Relaxed structures from a DFT study of NH2 adsorbed on TiN(111), with a full layer of F in the places of the next N

They can include metastable forms and reference structures, such as a clean host or a free molecule. Learned potentials proposed many of the starting structures, and made any amorphous part.

A slab (F12H2N37O12Ti48), relaxed in r2SCAN+rVV10 with the first 48 atoms held:
111
Lattice="10.3475 0 0 -5.1737 8.9612 0 0 0 26" pbc="T T F"
O 1.725 0 5
O 6.898 0 5
O -0.862 1.494 5
O 4.311 1.494 5
O 1.725 2.987 5
O 6.898 2.987 5
O -0.862 4.481 5
O 4.311 4.481 5
O -3.449 5.974 5
O 1.725 5.974 5
O -0.862 7.468 5
O 4.311 7.468 5
Ti 3.449 0 5.95
Ti 8.623 0 5.95
Ti 0.862 1.494 5.95
Ti 6.036 1.494 5.95
Ti -1.725 2.987 5.95
Ti 3.449 2.987 5.95
Ti 0.862 4.481 5.95
Ti 6.036 4.481 5.95
Ti -1.725 5.974 5.95
Ti 3.449 5.974 5.95
Ti -4.311 7.468 5.95
Ti 0.862 7.468 5.95
N 0 0 7.17
N 5.174 0 7.17
N 2.587 1.494 7.17
N 7.761 1.494 7.17
N 0 2.987 7.17
N 5.174 2.987 7.17
N -2.587 4.481 7.17
N 2.587 4.481 7.17
N 0 5.974 7.17
N 5.174 5.974 7.17
N -2.587 7.468 7.17
N 2.587 7.468 7.17
Ti 1.725 0 8.389
Ti 6.898 0 8.389
Ti -0.862 1.494 8.389
Ti 4.311 1.494 8.389
Ti 1.725 2.987 8.389
Ti 6.898 2.987 8.389
Ti -0.862 4.481 8.389
Ti 4.311 4.481 8.389
Ti -3.449 5.974 8.389
Ti 1.725 5.974 8.389
Ti -0.862 7.468 8.389
Ti 4.311 7.468 8.389
N 3.432 -0.001 9.618
N 8.629 0.004 9.635
N 0.86 1.489 9.638
N 6.043 1.495 9.611
N -1.719 2.98 9.614
N 3.44 2.986 9.623
N 0.86 4.48 9.612
N 6.029 4.49 9.625
N -1.725 5.986 9.622
N 3.463 5.988 9.62
N -4.308 7.465 9.633
N 0.871 7.478 9.624
Ti 5.151 0.02 10.816
Ti -2.576 4.473 10.815
Ti 2.583 4.506 10.816
Ti 2.587 1.485 10.892
Ti 7.765 1.505 10.888
Ti -0.007 2.993 10.881
Ti 5.164 2.968 10.858
Ti 0.019 5.973 10.866
Ti 5.175 5.99 10.904
Ti -2.596 7.477 10.897
Ti 2.596 7.467 10.887
Ti 5.178 8.936 10.857
N 4.298 1.491 12.021
N 6.892 2.976 12.027
N -0.85 4.479 12.025
N 1.737 5.983 12.032
N 6.925 0.013 12.107
N -0.868 1.505 12.11
N 1.705 2.975 12.107
N 4.298 4.474 12.07
N -3.467 6.006 12.136
N -0.85 7.476 12.064
N 4.338 7.471 12.149
N -3.458 8.943 12.164
Ti 5.971 1.507 13.134
Ti 6.067 4.424 13.15
Ti 0.868 4.535 13.13
Ti -1.689 5.922 13.148
Ti 3.507 0.032 13.17
Ti 3.453 2.961 13.15
Ti -1.775 3.081 13.155
Ti 3.405 5.965 13.17
Ti 0.882 7.467 13.151
Ti 8.739 0.028 13.307
Ti 0.772 1.417 13.305
Ti -4.327 7.499 13.366
F 7.606 1.608 14.345
F 5.225 0.011 14.404
F 2.606 1.509 14.421
F 5.157 2.964 14.408
F -0.02 3.182 14.36
F 2.556 4.452 14.381
F 5.012 5.649 14.358
F 0.033 5.985 14.403
F -2.233 7.449 14.352
F 2.56 7.46 14.431
F -2.604 4.518 14.452
N -0.424 0.736 14.863
F 5.967 7.581 15.221
H -0.843 1.461 15.438
H -0.017 0.033 15.476

A slab (F12N36O12Ti48), relaxed in r2SCAN+rVV10 with the first 48 atoms held:
108
Lattice="10.3475 0 0 -5.1737 8.9612 0 0 0 26" pbc="T T F"
O 1.725 0 5
O 6.898 0 5
O -0.862 1.494 5
O 4.311 1.494 5
O 1.725 2.987 5
O 6.898 2.987 5
O -0.862 4.481 5
O 4.311 4.481 5
O -3.449 5.974 5
O 1.725 5.974 5
O -0.862 7.468 5
O 4.311 7.468 5
Ti 3.449 0 5.95
Ti 8.623 0 5.95
Ti 0.862 1.494 5.95
Ti 6.036 1.494 5.95
Ti -1.725 2.987 5.95
Ti 3.449 2.987 5.95
Ti 0.862 4.481 5.95
Ti 6.036 4.481 5.95
Ti -1.725 5.974 5.95
Ti 3.449 5.974 5.95
Ti -4.311 7.468 5.95
Ti 0.862 7.468 5.95
N 0 0 7.17
N 5.174 0 7.17
N 2.587 1.494 7.17
N 7.761 1.494 7.17
N 0 2.987 7.17
N 5.174 2.987 7.17
N -2.587 4.481 7.17
N 2.587 4.481 7.17
N 0 5.974 7.17
N 5.174 5.974 7.17
N -2.587 7.468 7.17
N 2.587 7.468 7.17
Ti 1.725 0 8.389
Ti 6.898 0 8.389
Ti -0.862 1.494 8.389
Ti 4.311 1.494 8.389
Ti 1.725 2.987 8.389
Ti 6.898 2.987 8.389
Ti -0.862 4.481 8.389
Ti 4.311 4.481 8.389
Ti -3.449 5.974 8.389
Ti 1.725 5.974 8.389
Ti -0.862 7.468 8.389
Ti 4.311 7.468 8.389
N 3.444 0.007 9.626
N 8.624 0.001 9.626
N 0.86 1.496 9.629
N 6.036 1.499 9.625
N -1.718 2.987 9.625
N 3.446 2.995 9.622
N 0.867 4.486 9.621
N 6.042 4.483 9.628
N -1.726 5.968 9.619
N 3.455 5.982 9.614
N -4.304 7.47 9.625
N 0.864 7.479 9.615
Ti 2.584 1.504 10.847
Ti 7.761 1.513 10.847
Ti -0.006 5.989 10.836
Ti 2.577 7.46 10.845
Ti 5.167 0.006 10.868
Ti 0.018 3.016 10.867
Ti 5.159 2.985 10.87
Ti -2.573 4.469 10.868
Ti 2.598 4.492 10.86
Ti 5.168 5.984 10.86
Ti -2.572 7.455 10.866
Ti -5.162 8.96 10.868
N 9.482 1.496 12.049
N -0.866 7.482 12.039
N 1.723 0.007 12.106
N 6.904 0.008 12.096
N 4.32 1.517 12.096
N 1.676 2.928 12.129
N 6.905 3.012 12.104
N -0.891 4.403 12.121
N 4.317 4.496 12.057
N -3.425 5.992 12.101
N 1.765 5.986 12.067
N 4.318 7.479 12.051
Ti 3.417 3.032 13.134
Ti 0.866 4.524 13.138
Ti -1.637 5.963 13.139
Ti 3.454 8.916 13.144
Ti 3.474 0.005 13.156
Ti 6.07 1.528 13.214
Ti 6.009 4.531 13.196
Ti 3.531 6.008 13.198
Ti 0.83 7.444 13.153
Ti 0.71 1.371 13.349
Ti 8.581 2.807 13.341
Ti 6.019 7.476 13.254
F 2.635 1.554 14.358
F 5.013 3.095 14.392
F 0.126 3.181 14.442
F 2.598 4.537 14.383
F -2.573 4.568 14.363
F 0.034 5.982 14.431
F -2.424 7.37 14.365
F 2.547 7.471 14.396
F 0.018 8.959 14.407
F 9.305 1.159 14.55
F 7.191 2.133 14.696
F -4.326 8.766 14.704

A slab (F12H2N37O12Ti48), relaxed in rev-vdW-DF2 with the first 48 atoms held:
111
Lattice="10.362 0 0 -5.181 8.9737 0 0 0 26.0364" pbc="T T F"
O 1.727 0 5.007
O 6.908 0 5.007
O -0.863 1.496 5.007
O 4.317 1.496 5.007
O 1.727 2.991 5.007
O 6.908 2.991 5.007
O -0.863 4.487 5.007
O 4.317 4.487 5.007
O -3.454 5.982 5.007
O 1.727 5.982 5.007
O -0.863 7.479 5.007
O 4.317 7.479 5.007
Ti 3.454 0 5.958
Ti 8.635 0 5.958
Ti 0.863 1.496 5.958
Ti 6.045 1.496 5.958
Ti -1.727 2.991 5.958
Ti 3.454 2.991 5.958
Ti 0.863 4.487 5.958
Ti 6.045 4.487 5.958
Ti -1.727 5.982 5.958
Ti 3.454 5.982 5.958
Ti -4.317 7.479 5.958
Ti 0.863 7.479 5.958
N 0 0 7.18
N 5.181 0 7.18
N 2.591 1.496 7.18
N 7.772 1.496 7.18
N 0 2.991 7.18
N 5.181 2.991 7.18
N -2.591 4.487 7.18
N 2.591 4.487 7.18
N 0 5.982 7.18
N 5.181 5.982 7.18
N -2.591 7.479 7.18
N 2.591 7.479 7.18
Ti 1.727 0 8.401
Ti 6.908 0 8.401
Ti -0.863 1.496 8.401
Ti 4.317 1.496 8.401
Ti 1.727 2.991 8.401
Ti 6.908 2.991 8.401
Ti -0.863 4.487 8.401
Ti 4.317 4.487 8.401
Ti -3.454 5.982 8.401
Ti 1.727 5.982 8.401
Ti -0.863 7.479 8.401
Ti 4.317 7.479 8.401
N 3.452 0.006 9.639
N 0.863 1.497 9.642
N 6.045 1.504 9.643
N -1.723 2.993 9.639
N 3.451 2.998 9.636
N 0.868 4.491 9.638
N 6.052 4.488 9.645
N -1.731 5.978 9.628
N 3.458 5.988 9.632
N -4.311 7.481 9.641
N 0.865 7.489 9.632
N 3.458 8.972 9.634
Ti -0.017 5.994 10.841
Ti 0.008 0.002 10.885
Ti 5.178 0.007 10.885
Ti 2.588 1.508 10.865
Ti 7.78 1.502 10.851
Ti 0.017 3.011 10.88
Ti 5.168 2.996 10.891
Ti -2.579 4.478 10.893
Ti 2.601 4.495 10.878
Ti 5.172 5.987 10.858
Ti -2.573 7.47 10.884
Ti 2.584 7.468 10.869
N 1.728 0.009 12.13
N 6.909 0.019 12.103
N -0.865 1.497 12.064
N 4.324 1.515 12.112
N 1.677 2.933 12.144
N 6.93 3.011 12.133
N -0.883 4.412 12.135
N 4.322 4.501 12.077
N -3.421 5.996 12.106
N 1.743 5.997 12.091
N -0.859 7.489 12.054
N 4.32 7.497 12.078
Ti 6.074 1.534 13.232
Ti 3.417 3.024 13.151
Ti 0.868 4.521 13.162
Ti 6.012 4.575 13.218
Ti -1.632 5.976 13.161
Ti 3.556 6.008 13.226
Ti 0.833 7.479 13.173
Ti 6.032 7.457 13.224
Ti -1.694 8.972 13.183
Ti 3.437 8.955 13.151
Ti 0.732 1.385 13.351
Ti 8.616 2.815 13.353
F 2.642 1.548 14.405
F 5.005 3.087 14.431
F 2.585 4.52 14.42
F -2.527 4.556 14.384
F -2.399 7.389 14.408
F 2.558 7.514 14.42
F 5.199 0.006 14.457
F 0.137 3.202 14.498
F 0.047 6.003 14.461
F 9.323 1.171 14.574
F 7.202 2.124 14.722
N 5.131 5.935 14.696
F -4.366 8.749 14.716
H 4.88 5.177 15.347
H 5.414 6.685 15.347

A slab (F12H2N37O12Ti48), relaxed in vdW-DF2 with the first 48 atoms held:
111
Lattice="10.6041 0 0 -5.3021 9.1834 0 0 0 26.6448" pbc="T T F"
O 1.768 0 5.124
O 7.069 0 5.124
O -0.883 1.531 5.124
O 4.418 1.531 5.124
O 1.768 3.061 5.124
O 7.069 3.061 5.124
O -0.883 4.592 5.124
O 4.418 4.592 5.124
O -3.535 6.122 5.124
O 1.768 6.122 5.124
O -0.883 7.653 5.124
O 4.418 7.653 5.124
Ti 3.534 0 6.098
Ti 8.837 0 6.098
Ti 0.883 1.531 6.098
Ti 6.186 1.531 6.098
Ti -1.768 3.061 6.098
Ti 3.534 3.061 6.098
Ti 0.883 4.592 6.098
Ti 6.186 4.592 6.098
Ti -1.768 6.122 6.098
Ti 3.534 6.122 6.098
Ti -4.418 7.653 6.098
Ti 0.883 7.653 6.098
N 0 0 7.348
N 5.302 0 7.348
N 2.651 1.531 7.348
N 7.953 1.531 7.348
N 0 3.061 7.348
N 5.302 3.061 7.348
N -2.651 4.592 7.348
N 2.651 4.592 7.348
N 0 6.122 7.348
N 5.302 6.122 7.348
N -2.651 7.653 7.348
N 2.651 7.653 7.348
Ti 1.768 0 8.597
Ti 7.069 0 8.597
Ti -0.883 1.531 8.597
Ti 4.418 1.531 8.597
Ti 1.768 3.061 8.597
Ti 7.069 3.061 8.597
Ti -0.883 4.592 8.597
Ti 4.418 4.592 8.597
Ti -3.535 6.122 8.597
Ti 1.768 6.122 8.597
Ti -0.883 7.653 8.597
Ti 4.418 7.653 8.597
N -1.775 6.117 9.849
N 3.538 6.132 9.85
N 3.532 0.004 9.861
N 0.879 1.531 9.866
N 6.186 1.54 9.866
N -1.762 3.064 9.862
N 3.532 3.071 9.859
N 0.888 4.596 9.858
N 6.192 4.592 9.869
N -4.411 7.656 9.865
N 0.888 7.669 9.851
N 3.539 9.182 9.857
Ti 5.293 0.013 11.143
Ti 2.649 1.544 11.091
Ti 7.969 1.541 11.08
Ti 0.028 3.093 11.144
Ti 2.664 4.614 11.13
Ti -0.019 6.141 11.055
Ti 5.287 6.129 11.088
Ti -2.631 7.638 11.144
Ti 2.639 7.638 11.123
Ti 0.013 0 11.154
Ti 5.286 3.062 11.154
Ti -2.639 4.576 11.154
N -0.877 7.662 12.339
N 1.768 0.007 12.411
N 7.064 0.018 12.391
N -0.887 1.541 12.354
N 4.434 1.546 12.395
N 1.719 3.005 12.422
N 7.089 3.081 12.423
N -0.9 4.521 12.405
N 4.42 4.607 12.369
N -3.497 6.136 12.394
N 1.792 6.132 12.371
N 4.413 7.674 12.36
Ti 3.485 3.072 13.442
Ti 3.556 0.015 13.479
Ti 0.879 4.642 13.459
Ti 6.145 4.707 13.538
Ti -1.645 6.104 13.467
Ti 0.85 7.622 13.477
Ti 6.164 7.623 13.535
Ti 3.506 9.175 13.455
Ti 6.243 1.577 13.552
Ti 3.681 6.159 13.556
Ti 0.738 1.389 13.691
Ti 8.79 2.849 13.697
F 5.322 -0.001 14.745
F 2.691 1.577 14.724
F 5.12 3.148 14.721
F 2.646 4.62 14.707
F -2.582 4.657 14.689
F -2.459 7.562 14.696
F 2.618 7.689 14.726
F 0.131 3.251 14.782
F 0.05 6.133 14.796
F 9.523 1.171 14.922
F 7.358 2.181 15.09
N 5.249 6.039 15.075
F -4.477 8.931 15.051
H 4.968 5.306 15.733
H 5.57 6.779 15.707

A slab (F12H2N37O12Ti48), relaxed in RPBE with the first 48 atoms held:
111
Lattice="10.4686 0 0 -5.2343 9.066 0 0 0 26.3042" pbc="T T F"
O 1.745 0 5.058
O 6.979 0 5.058
O -0.872 1.512 5.058
O 4.361 1.512 5.058
O 1.745 3.022 5.058
O 6.979 3.022 5.058
O -0.872 4.533 5.058
O 4.361 4.533 5.058
O -3.489 6.044 5.058
O 1.745 6.044 5.058
O -0.872 7.555 5.058
O 4.361 7.555 5.058
Ti 3.489 0 6.02
Ti 8.724 0 6.02
Ti 0.872 1.512 6.02
Ti 6.107 1.512 6.02
Ti -1.745 3.022 6.02
Ti 3.489 3.022 6.02
Ti 0.872 4.533 6.02
Ti 6.107 4.533 6.02
Ti -1.745 6.044 6.02
Ti 3.489 6.044 6.02
Ti -4.361 7.555 6.02
Ti 0.872 7.555 6.02
N 0 0 7.254
N 5.234 0 7.254
N 2.617 1.512 7.254
N 7.852 1.512 7.254
N 0 3.022 7.254
N 5.234 3.022 7.254
N -2.617 4.533 7.254
N 2.617 4.533 7.254
N 0 6.044 7.254
N 5.234 6.044 7.254
N -2.617 7.555 7.254
N 2.617 7.555 7.254
Ti 1.745 0 8.487
Ti 6.979 0 8.487
Ti -0.872 1.512 8.487
Ti 4.361 1.512 8.487
Ti 1.745 3.022 8.487
Ti 6.979 3.022 8.487
Ti -0.872 4.533 8.487
Ti 4.361 4.533 8.487
Ti -3.489 6.044 8.487
Ti 1.745 6.044 8.487
Ti -0.872 7.555 8.487
Ti 4.361 7.555 8.487
N 3.487 0.006 9.738
N 0.871 1.513 9.742
N 6.107 1.52 9.742
N -1.74 3.024 9.739
N 3.487 3.03 9.735
N 0.876 4.537 9.737
N 6.114 4.534 9.744
N -1.749 6.04 9.728
N 3.493 6.051 9.731
N -4.354 7.558 9.741
N 0.876 7.566 9.73
N 3.493 9.064 9.733
Ti -0.018 6.059 10.945
Ti 0.008 0.001 11.001
Ti 5.229 0.008 10.998
Ti 2.615 1.525 10.971
Ti 7.863 1.516 10.956
Ti 0.019 3.045 10.997
Ti 5.221 3.027 11.007
Ti -2.605 4.522 11.009
Ti 2.629 4.545 10.991
Ti 5.224 6.047 10.962
Ti -2.597 7.545 11.001
Ti 2.611 7.544 10.983
N 6.979 0.02 12.235
N -0.875 1.516 12.191
N 4.37 1.53 12.239
N 4.364 4.547 12.206
N -3.454 6.059 12.241
N 1.763 6.056 12.222
N -0.866 7.565 12.181
N 4.361 7.577 12.207
N 1.747 0.007 12.258
N 1.696 2.964 12.272
N 6.999 3.043 12.263
N -0.893 4.46 12.262
Ti 3.524 0 13.309
Ti 3.452 3.047 13.281
Ti 0.872 4.564 13.292
Ti -1.645 6.038 13.294
Ti 0.843 7.548 13.3
Ti 3.473 9.056 13.284
Ti 6.143 1.552 13.361
Ti 6.065 4.634 13.356
Ti 3.605 6.072 13.361
Ti 6.088 7.54 13.351
Ti 0.741 1.394 13.48
Ti 8.691 2.842 13.483
F -2.552 4.607 14.542
F 5.255 0.004 14.604
F 2.673 1.561 14.563
F 5.042 3.12 14.584
F 2.61 4.569 14.568
F 0.056 6.067 14.617
F -2.398 7.464 14.565
F 2.588 7.605 14.573
F 9.417 1.174 14.731
F 0.145 3.24 14.653
F 7.264 2.13 14.879
N 5.176 5.974 14.863
F -4.418 8.814 14.869
H 4.884 5.24 15.52
H 5.494 6.713 15.503
